DFT results

We ran r2SCAN+rVV10 on KScO₂ (space group R3̄m) and found that its average volume per atom is 13.5 Å³/atom.

We ran r2SCAN on WO2(SO4) (space group Pc) and found that its electronic part of the relative permittivity (ε_el) is 3.49.